First-principles data

With DFT (PBEsol), we obtain for Cr3CuZn4 in Im-3m a density of states within about 0.4 eV of the Fermi level of 0.599 states/eV per atom and a largest spin moment on one atom of 2.917 μB. Calculations on Sr2ZrTiO6 in P4mm with DFT (PBEsol) yield an energy relative to the Amm2 structure of 4.11 meV/atom.